We ran r²SCAN on IrNiY2 [Amm2, orthorhombic] and found that its color coordinate L* is 81, its a* is 0.00, its b* coordinate in CIELAB colour space is 2 and its chroma C* is 2.